PET-OMat-S (machine-learned potential) run on Co2B in I4/mcm, +3% biaxial strain in the (001) plane finished: energy difference ΔE with respect to the unstrained lattice = 19.74 meV atom⁻¹, ⟨σ_∥⟩ (tension positive) = 11.68 GPa